HSE06 hybrid DFT predicts that Co4Rh2Ni5 (P1) (remark: doubtful: it includes the strain energy of another functional's geometry) has an energy of mixing from Rh6Ni5 and Co6Ni5 in the P-1 structure of -36.14 meV/atom.